First-principles data

| Formula | System | Theory | Remark | Result |
|---|---|---|---|---|
| isolated neutral Tc–Lu atom pair | lowest electronic state found, spin-unrestricted | scalar-relativistic LDA | unlike r2SCAN's | number of spin-up minus spin-down electrons with the atoms 0.4 Å apart 2 |
| cluster of 4 Pd atoms on a WSe2 monolayer | lowest form found, unreacted with the surface | rev-vdW-DF2 | the same calculation in r2SCAN+rVV10 missed its lab check | cluster binding energy per atom vs. separated adatoms on the surface (positive = bound) 0.35 eV; energy cost of splitting off one atom as an isolated adatom 0.71 eV; energy per atom relative to the bulk metal 1.71 eV; per-atom atomisation energy of the adsorbed cluster into gas-phase atoms, leaving the clean slab 2.31 eV; energy cost of dividing into two surface-bound clusters with 2 and 2 atoms 1.13 eV |